## CuHg2InS4 (Pmn21), Ni incorporated on the Cu sublattice (Ni_Cu), substituted fraction x = 1/4
PET-OMat-S (machine-learned potential) results
energy of substitution: 0.58 eV

## InGaAs2 (P4/mmm)
MACE-MPA-0 (machine-learned potential) results
G_VRH: 29.78 GPa
Young's modulus (Voigt–Reuss–Hill average): 77.81 GPa
alloy formation enthalpy from the Fm-3m parent compounds InAs and GaAs: 46.29 meV atom⁻¹
Poisson's ratio (Voigt–Reuss–Hill average): 0.306
longitudinal wave speed c_L in a polycrystal: 4.059 km/s
polycrystalline shear wave velocity: 2.144 km/s

## Ag3Zn4Al4 (P-1), neutral Zn on the Al site (Zn_Al) (next to 4 Ag, 3 Al and 5 Zn), 33-atom supercell
r2SCAN results
mean outward NN displacement Δr around the defect: -0.009 Å
largest displacement of a host atom: 0.033 Å

## CrMnRuSb (F-43m)
PBEsol results
remark: doubtful
softest optical mode frequency at q = 0 (negative if unstable): 197.2 cm⁻¹